Calculated properties

At the DFT (PBEsol) level, Mg8Ag6Sn(10-11) (R-3) (12.8 Å thick film) shows a specific surface energy of 1.0 J/m².

At the hybrid DFT (HSE06) level, MgV2O6 (magnesium metavanadate) (C2/m) (remark: doubtful: this method may have relaxed the cell to another structure than the given one) shows a calculated largest spacing between adjacent energy levels near the Fermi level of 4.103 eV and a calculated energy of the lowest unoccupied state relative to the highest occupied state of 4.103 eV.

According to HSE12s+SOC, the (010) surface of InTeS (Cmcm) (13.8 Å film) has a workfunction of 6.2 eV.

At the DFT (r2SCAN) level, Y5RuAg4(110) (P4/mmm) (9.9 Å thick film) shows an average nearest-neighbor distance of 2.948 Å, a film thickness measured between the outermost atomic centers of 7.910 Å and a min. internuclear distance of 2.731 Å.